First-principles data

Calculations on SrAgGa3 (I-4m2, tetragonal) with DFT-r2SCAN yield a resistivity times mean free path along worst axis of 15.3 ×10⁻¹⁶ Ω m².